Computed values

## CsAuTe (Pmma)
r²SCAN+rVV10 results
bulk modulus: 17 GPa

## CuScSe2(100) (I-42d)
r²SCAN+rVV10 results
ionization potential: 5.59 eV

## rock-salt barium telluride (Fm-3m)
diffusion Monte Carlo on cohesion (with LDA's fixed nodes) results
cohesive energy by diffusion Monte Carlo: 4.284 eV per atom
measured: cohesive energy = 707 kJ/mol (heats of formation)

## ErZnAsO (P4/nmm)
r2SCAN meta-GGA results
volume: 16.8 Å³ per atom